Computed values

r²SCAN predicts that CaCu4Al (Cmmm) has a volume of 15.4 Å³/atom.